DFT results

ZrPt2Si2 (space group P4/nmm), (100) surface, 5.8 Å film / optPBE-vdW (remark: doubtful: it includes the strain energy of another functional's geometry) / surface energy per unit area 1.71 J m⁻²
NbRh (space group No. 10), Hf incorporated on the Nb sublattice (Hf_Nb) (site 1 of 2), 1-in-12 replacement / DFT-PBEsol / substitutional energy -0.58 eV
famatinite-type Cu3SbSe4, Bi incorporated on the Cu sublattice (Bi_Cu) (site 2 of 2), 1-in-24 replacement / WC / N(E) within ~0.4 eV of E_F 0.396 states/eV per atom
Hf2VSe3Te3 (space group No. 8), freestanding sheet, 2-layer stack / HSE06+D3(BJ) / net magnetization 0.17 μB per atom
LaAg2Al3 (space group P6/mmm), neutral Ag vacancy, 36-atom cell / BLYP / N(E) within ~0.4 eV of E_F 0.357 states/eV per atom
mitrofanovite Pt3Te4, Pd incorporated on the Pt sublattice (Pd_Pt) (next to 6 Te), 16.7% Pd substitution / r2SCAN+D3(BJ) / a-axis lattice constant 3.993 Å / length of lattice vector c 35.74 Å / ⟨d⟩ from the doped site to its 6 NNs 2.688 Å / change in average atomic volume -0.198 %
YRu2Zn2C (space group P4/mmm) / MACE-MPA-0 (machine-learned potential) / G_VRH 68.66 GPa / Young's modulus (Voigt–Reuss–Hill average) 180.6 GPa / elastic stiffness coefficient c11 288.0 GPa / elastic stiffness coefficient c12 117.7 GPa / elastic stiffness coefficient c13 107.3 GPa / elastic stiffness coefficient c33 236.1 GPa
WAs2 (0 1 0) (space group No. 12), 9.9-Å-thick slab / TASK / N(E) within ~0.2 eV of E_F 0.334 states/eV per atom
ZrTi4NbN6 (space group P2/m), neutral N vacancy (site 2 of 4), 24-atom cell, from the pure elements / PET-OMat-S (machine-learned potential) / defect formation energy 2.42 eV
VCr3 (0 0 1) (space group No. 63), 8.1-Å-thick slab / r2SCAN+rVV10 / work function φ 4.95 eV
double perovskite Ba2MgMoO6 / DFT (LDA) / volume per atom 12.8 Å^3/atom
Sc4PdGa3 (space group No. 25), neutral interstitial C (C_i), simulation box of 32 atoms / rev-vdW-DF2 / N(E) within ~0.4 eV of E_F 0.738 states/eV per atom